DFT results

When the initial uptake of tetrakis(dimethylamido)hafnium after the inhibitor 3-hexyne (100 Pa; a full layer wherever it stays) on bare W(110) against SiOCH (modelled by methylated amorphous SiO2 with 2.8 Si-CH3 and 1.4 OH per nm²) (under 10 Pa of precursor) is calculated with transition-state theory on optB88-vdW//r²SCAN+rVV10 (no better than guessing on published processes) (remark: r2SCAN+rVV10 missed its lab check on sticking probabilities; first steps on ideal surfaces, not a film's selectivity; one patch of a glass that a learned potential made; the slab may have a lower form; this approach missed its lab check on selectivity; uptake on SiOCH may be too high; uptake on W(110) is rough), the log10 of the uptake rate ratio of W(110) to SiOCH at 150 °C is -20.1, the log10 of the uptake rate ratio of W(110) to SiOCH at 250 °C is -18.3 and the log10 of the uptake rate ratio of W(110) to SiOCH at 350 °C is -17.1.